Computed values

PBE0-D3(BJ) gives the gas-phase reaction Ga(iPr-amd) → Ga + iPr-amd (iPr-amd: N,N'-diisopropylacetamidinato) (remark: not checked against measurements) a ΔH_diss(298 K) of the bond of 347.7 kJ mol⁻¹ and a ΔrS(298 K, 1 bar) of 124 J/(mol K).